C4H10O (P1)
functional: r2SCAN+D3(BJ)
lowest ω_opt(Γ) (< 0 if imaginary): 54.94 1/cm